1. KAsSe2 [Cc], r2SCAN+rVV10 optimized structure: G₀W₀@HSE06 calculated bandgap 3.04 eV
2. Co3Sn2S2 [R-3m]: PBE E_form -0.34 eV atom⁻¹